Calculated properties

Compound	Symmetry	System	Theory	Remark	Result
PdAu2Al6	#12	neutral Au vacancy, 45-atom cell, μ_i = μ_i(pure element)	HSE06 hybrid DFT	doubtful: it includes the strain energy of another functional's geometry	formation energy 2.61 eV
MnCu2Al Heusler alloy(110) surface	#225	film thickness 4.1 Å	r²SCAN+SOC	doubtful: it includes the strain energy of another functional's geometry	surface energy 1.54 J m-2